DFT results

With PBEsol, we obtain for AuCu3 [I4/mmm, tetragonal] (uniaxial strain ∥ [001]: +4.5%) a density of states N(E) averaged over approximately E_F ± 0.2 eV of 0.281 states/eV per atom, an average v_F of 10.41 10⁵ m/s, a strain energy per atom of 6.555 meV atom⁻¹ and a uniaxial stress (tension positive) of 4.118 GPa.